DFT results

According to PBEsol (partly with r²SCAN force constants) + T-matrix and Boltzmann transport, Fe on Zr's site in monoclinic ZrO2 (space group P21/c) (charge -1, 5 unpaired electrons, no free-carrier scattering, 1e20 defects/cm³) (remark: the same calculation in r2SCAN missed its lab check on dopants that give free carriers; leaves out scattering by the defect's spin or reorientation; the host's anharmonic force constants fit less well than usual) has a mean phonon-defect scattering rate at 1.5 THz (mass perturbation only) of 0.077 ns⁻¹, a mean phonon-defect scattering rate at 2 THz (mass perturbation only) of 0.24 ns⁻¹, a mean phonon-defect scattering rate at 3 THz (mass perturbation only) of 1.6 ns⁻¹, a mean phonon-defect scattering rate at 4 THz (mass perturbation only) of 5.1 ns⁻¹, a mean phonon-defect scattering rate at 6 THz (mass perturbation only) of 19 ns⁻¹ and a mean phonon-defect scattering rate at 8 THz (mass perturbation only) of 23 ns⁻¹.
According to HSE06 (partly with r²SCAN force constants) + T-matrix and Boltzmann transport, a C-on-O substitution (C_O) in zincite (zinc oxide) (charge state +3, 1 unpaired electron, off-center C, resembling a vacancy-interstitial pair, phonon-carrier scattering neglected, defect concentration 1×10²⁰ cm⁻³) (remark: the same calculation in r2SCAN missed its lab check on dopants that give free carriers; leaves out scattering by the defect's spin or reorientation; the longest shear waves are probably too slow; rough, as an atom is too loosely held to be harmonic) has a mean phonon-defect scattering rate at 0.5 THz (mass perturbation only) of 3.9e-05 ns⁻¹ and a mean phonon-defect scattering rate at 1 THz (mass perturbation only) of 0.00055 ns⁻¹.
According to PBEsol (partly with r²SCAN force constants) + T-matrix and Boltzmann transport, a C-on-Se substitution (C_Se) in cubic zinc selenide (charge state -2, free-carrier scattering neglected, defect concentration 1 × 10²⁰ cm⁻³) (remark: the same calculation in r2SCAN missed its lab check on dopants that give free carriers) has a mean phonon-defect scattering rate at 0.5 THz (mass perturbation only) of 0.020 ns⁻¹, a mean phonon-defect scattering rate at 1 THz (mass perturbation only) of 0.35 ns⁻¹, a mean phonon-defect scattering rate at 1.5 THz (mass perturbation only) of 2.2 ns⁻¹, a mean phonon-defect scattering rate at 2 THz (mass perturbation only) of 11 ns⁻¹ and a mean phonon-defect scattering rate at 3 THz (mass perturbation only) of 27 ns⁻¹.
According to HSE06 (partly with r²SCAN force constants) + T-matrix and Boltzmann transport, a substitutional Mg dopant (Mg_C) in C (carbon) (space group Fd-3m) (neutral charge state, spin moment 2 μB, defect density 1×10²⁰ cm⁻³) (remark: the same calculation in r2SCAN missed its lab check; leaves out scattering by the defect's spin or reorientation; rough, as its spin state depends on the k-points; rough, as a distortion around the defect is nearly unstable) has a mean phonon-defect scattering rate at 4 THz (mass perturbation only) of 0.045 ns⁻¹, a mean phonon-defect scattering rate at 6 THz (mass perturbation only) of 0.26 ns⁻¹, a mean phonon-defect scattering rate at 8 THz (mass perturbation only) of 0.97 ns⁻¹, a mean phonon-defect scattering rate at 12 THz (mass perturbation only) of 9.3 ns⁻¹, a mean phonon-defect scattering rate at 16 THz (mass perturbation only) of 61 ns⁻¹ and a mean phonon-defect scattering rate at 24 THz (mass perturbation only) of 48 ns⁻¹.